Sn-site Sb in free-standing 1T-SnS2 single layer; HSE06 (remark: such values missed their lab check); E(0/1+) - E_VBM 1.45 eV; E_CBM - E(0/1+) 1.08 eV; (+1/0) charge transition level relative to the vacuum level -5.99 eV; E(1-/0) - E_VBM 2.00 eV; E_CBM - E(1-/0) 0.52 eV; (0/-1) charge transition level relative to the vacuum level -5.44 eV